First-principles data

* amorphous HfO2 with 6.7 OH per nm², reaction MoOCl4 → MoOCl3* + Cl*, 1.19 nm² cell, gas at 10 Pa: transition-state theory on r2SCAN+rVV10 (remark: this method missed its lab check on sticking probabilities; a lower path may exist; a proton moves first, over the path's highest saddle; includes a rearrangement of the surface; one patch of a glass that a learned potential made; other bonds change too) Arrhenius activation energy of the reaction from the adsorbed state at 250 °C 0.41 eV, log₁₀ of the Arrhenius prefactor for the surface reaction starting from the adsorbed state, in s⁻¹, at 250 °C 12.1, log10[k(250 °C)/s⁻¹] for the adsorbed precursor state reacting 8.2